Computed values

## Si-rich a-SiN:H with 13 at.% H (Si₅₂N₅₆H₁₆ model), reaction Si-H + HBr → Si-Br + H2 of one molecule with one Si-H bond, at one 1.5 Å bond picked for a low transition state and for a low product, with the attacked Si bonded to 1 H, 2 N and 1 Si, and the leaving H to 1 Si, in the product
r²SCAN+rVV10 results
remark: the glass is a bond-switching model
distance from the attacked Si to the molecule's Br: 2.31 Å

## amorphous SiO₂ with one OH group per six Si atoms (Si₃₆O₇₅H₆ model), reaction Si-OH + HBr → Si-Br + H2O of one molecule with one Si-OH bond, at one 1.62 Å bond picked for a low transition state, with the attacked Si bonded to 4 O, and the leaving O to 1 H and 1 Si at an angle of 124° to the bond, in the product
r²SCAN+rVV10 results
remark: the glass is a bond-switching model
distance from the attacked Si to the molecule's Br: 2.20 Å